Q: What does PBE+U give for Pd(100)|NiO|MgO at +2% strain?
A: The work function Φ is 3.34 eV, the ΔE_ordering is 75.6 meV and the work per unit area to separate the interface into two free surfaces is 0.813 J m-2.

Task: estimate the VASP (PBE+U) result for Ag(100)|MgO|MgO|NiO at +0.6% strain.
Answer: work function Φ 3.72 eV, ΔE_ordering 45.2 meV and work per unit area to separate the interface into two free surfaces 0.406 J m-2

Task: estimate the VASP (PBE+U) result for Ag(100)|NiO|NiO|NiO at +1.3% strain.
Answer: work function Φ 3.58 eV, ΔE_ordering 56.9 meV and work per unit area to separate the interface into two free surfaces 0.474 J m-2

Q: What does our DFT code (r2SCAN) give for Ag(100)|NiO|NiO|MnO at +2% strain?
A: The work function Φ is 3.23 eV, the ΔE_ordering is 82.2 meV, the stress in the film is 4.71 N/m and the work per unit area to separate the interface into two free surfaces is 0.985 J m-2.

Q: What does VASP (PBE+U) give for Ag(100)|MgO|MgO|MnO at −2% strain?
A: The work function Φ is 2.89 eV, the ΔE_ordering is 54.3 meV, the stress in the film is -14.6 N/m and the work per unit area to separate the interface into two free surfaces is 0.344 J m-2.

Q: What does PBE+U give for Mo(100)|CaO|MnO at −0.3% strain?
A: The work function Φ is 2.60 eV, the ΔE_ordering is 14.2 meV, the stress in the film is -6.97 N/m and the work per unit area to separate the interface into two free surfaces is 1.57 J m-2.

Task: estimate the DFT code (r2SCAN) result for Au(100)|NiO|MgO at −0.4% strain.
Answer: work function Φ 3.02 eV, ΔE_ordering 117 meV, stress in the film 4.02 N/m and work per unit area to separate the interface into two free surfaces 0.767 J m-2